formula, symmetry, case, theory, QTAIM charge of the Ar atom with the defect in the 0 charge state [e]
α-quartz germanium dioxide, P3_121, Ar at an interstitial site, r2SCAN, -0.02